bixbyite In2O3 in Ia-3, Os on In's site, charge +2, spin 3/2, on the In site with 6 O at a mean 2.18 Å, about S6 symmetry, nucleus: In with 6 O at 2.11 to 2.24 Å, 3.86 Å from the atom with the most spin, mean of 6 alike by PBEsol on HSE06 geometries => quadrupole coupling eQVzz/h of ¹¹⁵In -133 MHz, net spin on the atom (in its Voronoi cell) 0.003 electrons
ZnGaInO4 in #10, Sn_In-V_In, Ga and Zn ordered in rows, charge -1, spin 1/2, on the In site with 6 O at a mean 2.19 Å and the In site with 6 O at a mean 2.19 Å, about C1 symmetry, nucleus: In with 6 O at 2.11 to 2.27 Å, 3.98 Å from the atom with the most spin by HSE06 => quadrupole coupling eQVzz/h of ¹¹⁵In -143 MHz, field-gradient asymmetry η 0.83, net spin on the atom (in its Voronoi cell) 0.000 electrons